Computed values

TiTaWAg (space group P4mm), lattice parameters set to TiTaWRu values by vdW-DF2 → resistivity times mean free path, ρλ (in the basal plane) 9.405 10⁻¹⁶ Ω m², resistivity times mean free path, ρλ (along c) 7.916 10⁻¹⁶ Ω m²
aluminium, ε = -3.6% along [111], all other strain components zero by r2SCAN → resistivity times mean free path, ρλ (in the basal plane) 5.181 10⁻¹⁶ Ω m², resistivity times mean free path, ρλ (along c) 5.786 10⁻¹⁶ Ω m²
MgGa2Ge (space group P4/mmm) by PBEsol → resistivity times mean free path, ρλ (in the basal plane) 6.788 10⁻¹⁶ Ω m², resistivity times mean free path, ρλ (along c) 5.873 10⁻¹⁶ Ω m², Poisson's ratio (Hill average) 0.421, longitudinal speed of sound in a polycrystal 3.681 km/s, transverse speed of sound in a polycrystal 1.356 km/s, elastic Debye temperature 174.9 K
Ir3NiSi2 (space group P-4m2) by PBEsol → resistivity times mean free path, ρλ (in the basal plane) 7.402 10⁻¹⁶ Ω m², resistivity times mean free path, ρλ (along c) 8.537 10⁻¹⁶ Ω m², Poisson's ratio (Hill average) 0.363, longitudinal speed of sound in a polycrystal 5.080 km/s, transverse speed of sound in a polycrystal 2.356 km/s, elastic Debye temperature 327.3 K
TiAl2Si (space group I4/mmm) by TM → resistivity times mean free path, ρλ (in the basal plane) 15.49 10⁻¹⁶ Ω m², resistivity times mean free path, ρλ (along c) 14.87 10⁻¹⁶ Ω m²
NiAg3 (space group I4/mmm) by PBEsol → resistivity times mean free path, ρλ (in the basal plane) 10.55 10⁻¹⁶ Ω m², resistivity times mean free path, ρλ (along c) 9.323 10⁻¹⁶ Ω m²
SrGaSi (space group I41md) by PBEsol → resistivity times mean free path, ρλ (in the basal plane) 16.99 10⁻¹⁶ Ω m², resistivity times mean free path, ρλ (along c) 18.74 10⁻¹⁶ Ω m², Poisson's ratio (Hill average) 0.198, longitudinal speed of sound in a polycrystal 5.027 km/s, transverse speed of sound in a polycrystal 3.086 km/s, elastic Debye temperature 357.2 K
Zr2Ge (space group P4/nmm) by PBEsol → resistivity times mean free path, ρλ (in the basal plane) 16.30 10⁻¹⁶ Ω m², resistivity times mean free path, ρλ (along c) 17.36 10⁻¹⁶ Ω m², Poisson's ratio (Hill average) 0.288
SrMgZnAl2 (space group I-4m2) by PBEsol → resistivity times mean free path, ρλ (in the basal plane) 15.48 10⁻¹⁶ Ω m², resistivity times mean free path, ρλ (along c) 11.18 10⁻¹⁶ Ω m², Poisson's ratio (Hill average) 0.258, longitudinal speed of sound in a polycrystal 4.997 km/s, transverse speed of sound in a polycrystal 2.852 km/s, elastic Debye temperature 333.6 K
AgZr3 (space group I4/mmm), lattice parameters set to MgZr3 values by PBEsol → resistivity times mean free path, ρλ (in the basal plane) 12.53 10⁻¹⁶ Ω m², resistivity times mean free path, ρλ (along c) 12.76 10⁻¹⁶ Ω m²
Y4HfRu (space group P4/mmm) by PBEsol → resistivity times mean free path, ρλ (in the basal plane) 15.01 10⁻¹⁶ Ω m², resistivity times mean free path, ρλ (along c) 15.56 10⁻¹⁶ Ω m², Poisson's ratio (Hill average) 0.322, longitudinal speed of sound in a polycrystal 3.452 km/s, transverse speed of sound in a polycrystal 1.770 km/s, elastic Debye temperature 199.5 K
YZrAl (space group P4/nmm) by PBEsol → resistivity times mean free path, ρλ (in the basal plane) 16.79 10⁻¹⁶ Ω m², resistivity times mean free path, ρλ (along c) 19.97 10⁻¹⁶ Ω m², Poisson's ratio (Hill average) 0.346, longitudinal speed of sound in a polycrystal 4.657 km/s, transverse speed of sound in a polycrystal 2.257 km/s, elastic Debye temperature 261.7 K
TiNb4 (space group R-3m) by PBEsol → resistivity times mean free path, ρλ (in the basal plane) 5.874 10⁻¹⁶ Ω m², resistivity times mean free path, ρλ (along c) 6.629 10⁻¹⁶ Ω m², Poisson's ratio (Hill average) 0.398, longitudinal speed of sound in a polycrystal 5.172 km/s, transverse speed of sound in a polycrystal 2.130 km/s, elastic Debye temperature 277.4 K
PdIn (space group R-3m) by AM05 → resistivity times mean free path, ρλ (in the basal plane) 12.34 10⁻¹⁶ Ω m², resistivity times mean free path, ρλ (along c) 7.654 10⁻¹⁶ Ω m²
MgHfCu2Ga2 (space group P-3m1) by PBEsol → resistivity times mean free path, ρλ (in the basal plane) 14.10 10⁻¹⁶ Ω m², resistivity times mean free path, ρλ (along c) 12.15 10⁻¹⁶ Ω m², Poisson's ratio (Hill average) 0.245, longitudinal speed of sound in a polycrystal 4.493 km/s, transverse speed of sound in a polycrystal 2.612 km/s, elastic Debye temperature 344.6 K
MgAg2Zn3 (space group P6/mmm) by PBEsol → resistivity times mean free path, ρλ (in the basal plane) 11.82 10⁻¹⁶ Ω m², resistivity times mean free path, ρλ (along c) 10.12 10⁻¹⁶ Ω m², Poisson's ratio (Hill average) 0.297, longitudinal speed of sound in a polycrystal 4.503 km/s, transverse speed of sound in a polycrystal 2.421 km/s, elastic Debye temperature 314.5 K
TaPdGe (space group P-6m2) by PBEsol → resistivity times mean free path, ρλ (in the basal plane) 12.40 10⁻¹⁶ Ω m², resistivity times mean free path, ρλ (along c) 10.42 10⁻¹⁶ Ω m², Poisson's ratio (Hill average) 0.355, longitudinal speed of sound in a polycrystal 4.774 km/s, transverse speed of sound in a polycrystal 2.261 km/s, elastic Debye temperature 304.2 K
IrAu3 (space group I4/mmm) by r2SCAN → resistivity times mean free path, ρλ (in the basal plane) 10.93 10⁻¹⁶ Ω m², resistivity times mean free path, ρλ (along c) 14.04 10⁻¹⁶ Ω m²
gamma titanium monoaluminide by PBEsol → resistivity times mean free path, ρλ (in the basal plane) 8.087 10⁻¹⁶ Ω m², resistivity times mean free path, ρλ (along c) 10.15 10⁻¹⁶ Ω m²
Ti2TaNb3 (space group P3m1) by PBEsol → resistivity times mean free path, ρλ (in the basal plane) 8.393 10⁻¹⁶ Ω m², resistivity times mean free path, ρλ (along c) 5.721 10⁻¹⁶ Ω m², Poisson's ratio (Hill average) 0.388, longitudinal speed of sound in a polycrystal 4.902 km/s, transverse speed of sound in a polycrystal 2.098 km/s, elastic Debye temperature 273.5 K
YCuSi (space group P4/nmm) by PBEsol → resistivity times mean free path, ρλ (in the basal plane) 18.84 10⁻¹⁶ Ω m², resistivity times mean free path, ρλ (along c) 38.20 10⁻¹⁶ Ω m², Poisson's ratio (Hill average) 0.247, longitudinal speed of sound in a polycrystal 5.771 km/s, transverse speed of sound in a polycrystal 3.347 km/s, elastic Debye temperature 423.2 K
TaCuPtPd (space group I-4m2) by r2SCAN → resistivity times mean free path, ρλ (in the basal plane) 8.161 10⁻¹⁶ Ω m², resistivity times mean free path, ρλ (along c) 26.55 10⁻¹⁶ Ω m²
PtNiSi (space group P4/nmm) by PBEsol → resistivity times mean free path, ρλ (in the basal plane) 26.53 10⁻¹⁶ Ω m², resistivity times mean free path, ρλ (along c) 36.41 10⁻¹⁶ Ω m², Poisson's ratio (Hill average) 0.355, longitudinal speed of sound in a polycrystal 5.189 km/s, transverse speed of sound in a polycrystal 2.457 km/s, elastic Debye temperature 354.4 K
Ti2Ag (space group I4/mmm) by r2SCAN → resistivity times mean free path, ρλ (in the basal plane) 18.42 10⁻¹⁶ Ω m², resistivity times mean free path, ρλ (along c) 11.00 10⁻¹⁶ Ω m²
SrAl2 (space group P6/mmm) by PBEsol → resistivity times mean free path, ρλ (in the basal plane) 18.52 10⁻¹⁶ Ω m², resistivity times mean free path, ρλ (along c) 9.142 10⁻¹⁶ Ω m²
LaIr2GeSi (space group I4mm) by PBEsol → resistivity times mean free path, ρλ (in the basal plane) 25.47 10⁻¹⁶ Ω m², resistivity times mean free path, ρλ (along c) 11.15 10⁻¹⁶ Ω m², Poisson's ratio (Hill average) 0.240, longitudinal speed of sound in a polycrystal 4.953 km/s, transverse speed of sound in a polycrystal 2.897 km/s, elastic Debye temperature 366.6 K
BaAg2Sn (space group R-3m) by r2SCAN → resistivity times mean free path, ρλ (in the basal plane) 18.66 10⁻¹⁶ Ω m², resistivity times mean free path, ρλ (along c) 64.30 10⁻¹⁶ Ω m²
Rh2PdAl3 (space group P4/mmm) by r2SCAN (remark: doubtful) → resistivity times mean free path, ρλ (in the basal plane) 17.32 10⁻¹⁶ Ω m²
La2PTe (space group P4/mmm), on the lattice of La2AsTe by r2SCAN → resistivity times mean free path, ρλ (in the basal plane) 21.34 10⁻¹⁶ Ω m², resistivity times mean free path, ρλ (along c) 23.23 10⁻¹⁶ Ω m²
SrMgAg2 (space group R-3m) by r2SCAN → resistivity times mean free path, ρλ (in the basal plane) 10.67 10⁻¹⁶ Ω m², resistivity times mean free path, ρλ (along c) 23.97 10⁻¹⁶ Ω m²
NbRu2 (space group P-6m2) by PBEsol → resistivity times mean free path, ρλ (in the basal plane) 5.872 10⁻¹⁶ Ω m², resistivity times mean free path, ρλ (along c) 14.06 10⁻¹⁶ Ω m², Poisson's ratio (Hill average) 0.378, longitudinal speed of sound in a polycrystal 5.697 km/s, transverse speed of sound in a polycrystal 2.522 km/s, elastic Debye temperature 346.2 K
ScZrCu2Ga2 (space group P-6m2) by PBEsol → resistivity times mean free path, ρλ (in the basal plane) 18.91 10⁻¹⁶ Ω m², resistivity times mean free path, ρλ (along c) 8.804 10⁻¹⁶ Ω m², Poisson's ratio (Hill average) 0.266, longitudinal speed of sound in a polycrystal 5.354 km/s, transverse speed of sound in a polycrystal 3.022 km/s, elastic Debye temperature 396.3 K